First-principles data

Al4NPAs2 (I-4) by PBEsol → mean electron mass 0.21 m_e
BeOsSi (I4mm) by HSE06 → mean electron mass 0.50 m_e
CsAuTe2Se (C2/c) by PBEsol → mean electron mass 0.17 m_e
indium gallium aluminum phosphide In4GaAl3P8 (P-4m2) by TASK → mean electron mass 0.31 m_e
lithium calcium silver chloride LiCa2AgCl6 (R3) by r2SCAN+D4 → mean electron mass 0.52 m_e
Ca6Se3Te2S (C2/m) by LDA (remark: doubtful) → mean electron mass 0.39 m_e
magnesium zinc tin oxide MgZnSn2O6 (Imm2) by MS1 → mean electron mass 0.28 m_e
lanthanum zinc hafnium oxide La2ZnHfO6 (R-3) by PBEsol (remark: doubtful: two programs disagree under PBEsol) → mean electron mass 2.21 m_e
Sr2CdC3N6 (C2/m) by TPSS → mean electron mass 0.89 m_e
Li2GeSe3 (Imm2) by mBJ → mean electron mass 0.43 m_e
Cd2Zn2SeTe3 (R3m) by PBEsol → mean electron mass 0.06 m_e
lanthanum gallium selenide LaGaSe2 (P21) by r2SCAN → mean electron mass 0.43 m_e
Ca3SrTe2S2 (Cmmm) by PBEsol → mean electron mass 0.33 m_e
rhombohedral KNbO3 (R3m) by PBEsol → mean electron mass 0.76 m_e
yttrium scandium indium sulfide YSc2In3S6 (C2/m) by r2SCAN (remark: doubtful) → mean electron mass 0.93 m_e
barium cadmium tungsten oxide Ba2CdWO6 (I4/m) by r2SCAN (remark: doubtful) → mean electron mass 1.91 m_e